Calculated properties

With GGA-PBE, we obtain for Ag1 Li2 Mg1 in Pmmm, orthorhombic (SL with (m, n) = (3, 3)) a compression modulus of 31 GPa. With revPBE, we obtain for CuAu-I-type Ga2SbAs (SL with (m, n) = (1, 1)) a compression modulus of 49 GPa. With PET-MAD-S 1.6+D3(BJ) (machine-learned potential), we obtain for Cd2 Cs1 Hg2 K3 Sb4 in Pm, monoclinic (SL with (m, n) = (1, 1)) a compression modulus of 25 GPa. With rev-vdW-DF2, we obtain for Mo1 S4 W1 in P-6m2, hexagonal a compression modulus of 59 GPa. Calculations on Al2 As2 Sc2 Ta1 V1 in Pm, monoclinic (SL with (m, n) = (1, 1)) with PET-MAD-S 1.6 (machine-learned potential) yield a compression modulus of 117 GPa. Calculations on Mo1 Si2 Ti1 in P-6m2, hexagonal with PET-OMAD-S (machine-learned potential) yield a compression modulus of 158 GPa. Calculations on Al3Ga3P4As2 in Cm (1 + 1 superlattice) with MACE-MPA-0 (machine-learned potential) yield a compression modulus of 85 GPa. With PET-OMAD-S (machine-learned potential), we obtain for Bi1 Pt2 Sn1 in P-6m2, hexagonal a compression modulus of 121 GPa. Calculations on La2Br3Cl3 in P-6 (1 + 1 superlattice) with MACE-MPA-0 (machine-learned potential) yield a compression modulus of 28 GPa. Calculations on As1 Ga2 P1 in P-4m2, tetragonal (SL with (m, n) = (2, 2)) with GGA-PBE yield a compression modulus of 68 GPa. With PET-OMat-S (machine-learned potential), we obtain for Ag1 Co6 Ir1 in P-6m2, hexagonal (SL with (m, n) = (1, 1)) a compression modulus of 167 GPa. With PBE+D3(BJ), we obtain for 2H-tungsten diselenide a compression modulus of 58 GPa. In experiments on WSe2 (P63/mmc), the bulk modulus is 72 GPa.